Computed values

[r2SCAN on HSE06 geometries] ordered Hf₀.₅Zr₀.₅O₂ (space group Pc), Mn replacing Hf, polar orthorhombic phase, Hf and Zr in alternate (001) planes, charge -1, spin 2, about C1 symmetry, nucleus: O with 1 Mn at 1.97 Å, 1 Hf at 2.07 Å and 1 Zr at 2.20 Å, 1.97 Å from the atom with the most spin (remark: in a test radical the isotropic part was over 25% off the all-electron value): isotropic hyperfine parameter a for ¹⁷O = -1.10 MHz, anisotropic ¹⁷O hyperfine coupling constant b (A∥ = a + 2b) = 1.94 MHz
[DD-PBE0 on HSE06 geometries] α-Al2O3 (space group R-3c), Mo on Al's site, charge 0, spin 3/2, about C3 symmetry, nucleus: O with 3 Al at 1.84 to 2.02 Å and 1 Mo at 2.08 Å, 2.08 Å from the atom with the most spin, mean of 3 alike: isotropic hyperfine parameter a for ¹⁷O = -0.55 MHz, anisotropic ¹⁷O hyperfine coupling constant b (A∥ = a + 2b) = 1.51 MHz, quadrupolar coupling constant χ of oxygen-17 = 2.44 MHz, Voronoi atomic spin population ρ = 0.068 electrons
[PBEsol on HSE06 geometries] monoclinic hafnia, defect pair of F replacing O and Sn replacing Hf, charge 0, spin 1/2, on the O site with 3 Hf at a mean 2.08 Å, about C1 symmetry, nucleus: O with 3 Hf at 2.09 to 2.20 Å, 2.55 Å from the atom with the most spin (remark: this charge is never the stable one): isotropic hyperfine parameter a for ¹⁷O = -44.0 MHz, anisotropic ¹⁷O hyperfine coupling constant b (A∥ = a + 2b) = -8.91 MHz, quadrupolar coupling constant χ of oxygen-17 = 0.69 MHz, Voronoi atomic spin population ρ = 0.071 electrons
[HSE06] monoclinic ZrO2 (space group P21/c), Sc on Zr's site next to a vacancy of O, charge 0, spin 1/2, on the O site with 3 Zr at a mean 2.09 Å, about C1 symmetry, nucleus: O with 4 Zr at 2.11 to 2.28 Å, 4.97 Å from the atom with the most spin: isotropic hyperfine parameter a for ¹⁷O = -6.30 MHz, anisotropic ¹⁷O hyperfine coupling constant b (A∥ = a + 2b) = -1.20 MHz, Voronoi atomic spin population ρ = 0.009 electrons, s-orbital spin population in the atom's PAW sphere = 0.001 electrons, p-orbital spin population in the atom's PAW sphere = 0.004 electrons
[PBEsol on HSE06 geometries] hafnium silicate (space group I4₁/amd), defect pair of Ti replacing Hf and interstitial H, charge 0, spin 1/2, about C1 symmetry, nucleus: O with 1 Si at 1.61 Å, 1 Ti at 2.09 Å and 1 Hf at 2.21 Å, 2.09 Å from the atom with the most spin: isotropic hyperfine parameter a for ¹⁷O = 6.62 MHz, anisotropic ¹⁷O hyperfine coupling constant b (A∥ = a + 2b) = -2.37 MHz, quadrupolar coupling constant χ of oxygen-17 = 2.83 MHz, Voronoi atomic spin population ρ = 0.024 electrons
[HSE06] rutile titanium dioxide (space group P4₂/mnm), defect pair of Al replacing Ti and interstitial H, charge +1, spin 1/2, about C1 symmetry, nucleus: O with 2 Ti at 1.86 to 2.06 Å and 1 Al at 1.90 Å, 2.66 Å from the atom with the most spin: isotropic hyperfine parameter a for ¹⁷O = -6.64 MHz, anisotropic ¹⁷O hyperfine coupling constant b (A∥ = a + 2b) = -5.19 MHz, quadrupolar coupling constant χ of oxygen-17 = -2.05 MHz, η_Q = 0.81, Voronoi atomic spin population ρ = 0.029 electrons, s-orbital spin population in the atom's PAW sphere = 0.001 electrons
[DD-PBE0 on HSE06 geometries] α-quartz silica (space group P3₂21), defect pair of B replacing Si and S replacing O, charge 0, spin 1/2, about C1 symmetry, nucleus: O with 1 B at 1.37 Å and 1 Si at 1.60 Å, 2.96 Å from the atom with the most spin: isotropic hyperfine parameter a for ¹⁷O = -4.58 MHz, anisotropic ¹⁷O hyperfine coupling constant b (A∥ = a + 2b) = -3.26 MHz, quadrupolar coupling constant χ of oxygen-17 = -6.55 MHz, Voronoi atomic spin population ρ = 0.020 electrons
[PBEsol on HSE06 geometries] beta-gallium(III) oxide, defect pair of C replacing O and Mg replacing Ga, charge 0, spin 1/2, on the O site with 3 Ga at a mean 1.91 Å and the Ga site with 6 O at a mean 2.00 Å, about C1 symmetry, nucleus: O with 3 Ga at 1.84 to 1.91 Å, 2.94 Å from the atom with the most spin: isotropic hyperfine parameter a for ¹⁷O = -22.5 MHz, anisotropic ¹⁷O hyperfine coupling constant b (A∥ = a + 2b) = -4.60 MHz, quadrupolar coupling constant χ of oxygen-17 = 6.41 MHz, Voronoi atomic spin population ρ = 0.030 electrons
[r2SCAN on HSE06 geometries] magnesium oxide (space group Fm3̄m), Na replacing Mg, charge 0, spin 1/2, about Cs symmetry, nucleus: O with 5 Mg at 2.13 to 2.17 Å and 1 Na at 2.23 Å, with the most spin (remark: HSE06, which gave the structure, may spread the hole too far; its structure isn't quite that of the measured centre; in a test radical the isotropic part was over 25% off the all-electron value): isotropic hyperfine parameter a for ¹⁷O = -34.1 MHz, anisotropic ¹⁷O hyperfine coupling constant b (A∥ = a + 2b) = -47.2 MHz
[DD-PBE0 on HSE06 geometries] bixbyite yttria, defect pair of N replacing O and an Y vacancy, charge 0, spin 1, on the Y site with 6 O at a mean 2.28 Å, about C1 symmetry, nucleus: O with 4 Y at 2.29 to 2.31 Å, 3.06 Å from the atom with the most spin: isotropic hyperfine parameter a for ¹⁷O = -1.95 MHz, anisotropic ¹⁷O hyperfine coupling constant b (A∥ = a + 2b) = -1.31 MHz, quadrupolar coupling constant χ of oxygen-17 = 0.91 MHz, Voronoi atomic spin population ρ = 0.014 electrons
[DD-PBE0 on HSE06 geometries] hexagonal lanthana, Fe replacing La, charge +3, spin 2, about C1 symmetry, nucleus: O with 1 Fe at 1.73 Å and 3 La at 2.65 to 2.79 Å, 1.73 Å from the atom with the most spin (remark: this charge is never the stable one; a lower, rearranged state exists): isotropic hyperfine parameter a for ¹⁷O = -10.1 MHz, anisotropic ¹⁷O hyperfine coupling constant b (A∥ = a + 2b) = -5.16 MHz, Voronoi atomic spin population ρ = 0.166 electrons